compound	symmetry	case	expt.	method	remark	work function Φ [eV]
Mo2SeTe3	Pm	sheet, 2 layers	-	PBE+D3(BJ)	doubtful	4.74
CrTiN2	P4/mmm	(110) facet, 4.2 Å film	-	r²SCAN	-	3.29
ordered Sr0.5Ca0.5	P4/mmm	(110) facet, 8.6 Å film	-	r2SCAN+D4	-	2.54
TiSTe	P3m1	2D slab, 1 layer	-	GGA-PBEsol	-	5.11
Mo3W2Ta2	C2/m	(110) facet, 13.1 Å film	-	r²SCAN	-	4.49
VSc2	P-6m2	(11-20) facet, 11.7 Å film	-	GGA-PBE	-	3.04
ordered W0.5Mo0.5	Cmmm	(010) facet, 9.0 Å film	-	GGA-PBE	-	4.75
Ni3Pd2	I4/mmm	(110) facet, 3.8 Å film	-	GGA-PBE	-	5.00
TiNbN2	P3m1	(11-20) surface, 8.0 Å film	-	GGA-PBEsol	-	3.23
B1 zirconium nitride	-	(110) facet, 9.7 Å film	ZrN (Fm-3m): work function = 3.9 eV	AM05	-	2.10
bcc lithium	-	(110) facet, 7.3 Å film	Li (bcc, Im-3m): work function = 2.9 eV (polycrystal, field emission)	GGA-PBEsol	-	3.35
NiAuSn2	P-3m1	(11-20) surface, 12.5 Å film	-	r²SCAN	-	4.57